Calculated properties

conversion of adsorbed Rh(acac)3 into adsorbed Rh(acac)2 plus adsorbed acac on Rh(111) covered beforehand with 1.3 acac per nm², 1.57 nm² cell, acac: acetylacetonate by harmonic transition-state theory on rev-vdW-DF2 (remark: this method missed its lab check on clean surfaces' barriers; DFT didn't follow the whole path; may be too fast, as any rise to the separated fragments isn't counted; further bonds break past the saddle) → base-10 logarithm of the forward reaction rate constant in s⁻¹ at 200 °C -5.7, base-10 logarithm of the forward reaction rate constant in s⁻¹ at 300 °C -2.2, base-10 logarithm of the forward reaction rate constant in s⁻¹ at 400 °C 0.3
Zn-doped BAs (F-43m, 6.25% of B sites substituted, 2.3×10²¹ cm⁻³), without spin-orbit coupling, periodic arrangement of neutral dopant atoms, undoped bulk r2SCAN cell dimensions by TASK on r²SCAN geometries (remark: not checked against measurements) → ΔE_VBM (doped minus undoped, host cores aligned) 0.398 eV, retained spectral weight at the valence band maximum (VBM) 84 %, Zn character of the VBM 7.2 %, EC(doped) − EC(undoped) with the host cores aligned 0.171 eV, CBM spectral weight 94 %, Zn share of the CB edge 3.3 %
gas-phase reaction SiClI2CH3 + HI → SiClI3 + CH4 by transition-state theory with Eckart tunneling on r²SCAN-D4//ωB97X-D3(BJ) (remark: the same calculation in ωB97M-V missed its lab check on rates) → log10 k at 100 °C (high-pressure limit, k in cm³ molecule⁻¹ s⁻¹) -42.3, log10 k at 200 °C (high-pressure limit, k in cm³ molecule⁻¹ s⁻¹) -36.3, log10 k at 300 °C (high-pressure limit, k in cm³ molecule⁻¹ s⁻¹) -32.5, log10 k at 400 °C (high-pressure limit, k in cm³ molecule⁻¹ s⁻¹) -29.7
zinc-blende GaAs [F-43m], Ga on As's site next to S on As's site, charge 0, Cs symmetry by RPBE at r²SCAN's lattice → average S–Ga bond length (4 bonds of the defect S, 64-site supercell, single k-point) 2.472 Å
gas-phase dissociative ionization e⁻ + Mg(EtCp)F → Mg(EtCp)⁺ + F + 2 e⁻ by ωB97M-V//ωB97X-D3(BJ) (remark: not checked against measurements) → thermochemical reaction threshold ΔE(0 K) 12.43 eV
β-Si3N4(0001) with 6.0 NH2 and 6.0 NH per nm², band of the symmetric N-H stretch of weakly hydrogen-bonded NH2 bonded to Si (one mode per cell) at the reacting site before the step N-H* + SiCl4 → N-SiCl3* + HCl, 1.5 nm² cell by PBEsol (remark: such values missed their lab check in r2SCAN+rVV10) → harmonic vibrational frequency 3367 cm⁻¹
monoclinic zirconium(IV) oxide, (V_O–Cl_O) defect complex, charge +2, spin 1/2, on the O site with 3 Zr at a mean 2.09 Å and the O site with 3 Zr at a mean 2.09 Å, about C1 symmetry, nucleus: Zr with 6 O at 2.05 to 2.27 Å, with the most spin by DD-PBE0 on HSE06 geometries → spin-up minus spin-down electron count in the atom's Voronoi cell 0.239 electrons
the reaction Al(N(CH3)2)* → Al* + N(CH3)2* on Al-terminated Ni2Al3(10-11) by rev-vdW-DF2 (remark: this method puts whole depositions too far uphill) → ΔrE for separately adsorbed species -0.52 eV
Zn_5 cluster supported on a MoSe2 monolayer, best structure from the search, no reaction with the substrate by r²SCAN+rVV10 (remark: this method missed its lab check; a larger cell may hold a lower, longer shape) → per-atom dissociation energy of the supported cluster into isolated adatoms 0.35 eV, energy required to detach a single atom from the cluster onto the bare surface as an isolated adatom 0.48 eV, excess energy per atom relative to the bulk metal 1.14 eV, Eb = (E_slab + n E_atom − E_cluster/slab)/n 0.55 eV, fragmentation energy into adsorbed clusters of 3 and 2 atoms 0.70 eV
Si(111) surface with every top-layer Si capped by one OH, after 2.6 OH per nm² are exchanged for Cl, removal of one surface atom as SiCl(g), A = 1.15 nm² per surface cell by r²SCAN+rVV10 (remark: not checked against measurements; an upper bound) → energy of removal at the most favourable site found, using surface ligands where any are needed 6.27 eV
CuAl2 (copper dialuminide) [I4/mcm], pair of Mn atoms, each substituting for Cu,, θ phase, supercell of 96 sites, pair separation 2.33 Å versus 2.40 Å between the ideal lattice sites, 4 common host neighbours, antiferromagnetic alignment by RPBE on rescaled r²SCAN geometries (remark: not checked against measurements; the functionals find different magnetic states) → Eb (positive if bound) 0.242 eV
Ge(001)-(2×1) with no spectator adsorbates around the reaction site, reaction H* + Br* → HBr(g) (recombinative desorption) at neighbouring atoms of two dimers in one row (Ge-H and Sn-Br), lateral cell area of 2.56 nm² by r²SCAN+rVV10 → zero-point vibrational energy (ZPVE) correction to the reaction energy for forming the separated products -0.06 eV
amorphous HfF4, ligand transfer F* + SiCl(CH3)3 → Cl* + SiF(CH3)3, which hands Cl to a top Hf atom (originally bonded to 6 F), 1.39 nm² cell by ωB97M-V//r²SCAN+rVV10 (remark: not checked against measurements; one site of one small amorphous model) → adsorption energy before reaction (negative if bound) -0.82 eV, energy of reaction between the separated reactants and the separated products -0.21 eV, reaction energy before product desorption, relative to the separated reactants -1.23 eV, product desorption energy 1.02 eV
hydroxylated α-Al2O3(0001), with 15.3 bridging OH per nm², band of the O-H stretch of OH bonded to two Al (the higher in wavenumber of 2 such; 3 modes per cell) at the reacting site before the step Ru(dmbd)(CO)3 → Ru(dmbd)(CO)2* + CO (dmbd = 2,3-dimethylbutadiene), 1.4 nm² cell by rev-vdW-DF2 (remark: not checked against measurements) → out-of-plane IR intensity per cell 31 km/mol
O2 on NH2-functionalized α-cristobalite SiO2(101) (4.9 NH2 per nm²), molecular adsorption, coverage 0.61 nm⁻² by r²SCAN+rVV10 (remark: the surface is metastable, as it has a lower form) → Bader charge on the adsorbate (net, positive for electron loss) -0.02 e, vacuum-level change caused by the adsorbate 0.03 eV, absolute value of the Hirshfeld magnetic moment on the adsorbate 1.97 μ_B
AlN (wurtzite), Mg content 8.33% and Zr content 8.33% of cation sites, (0001) epitaxial film, biaxial strain of -1%, alloy modelled by one Al40Mg4Zr4N48 SQS, spatially uniform P reversal passing through hexagonal BN-like layers by HSE06 on r²SCAN+rVV10 geometries → calculated band gap (at the transition state) 2.75 eV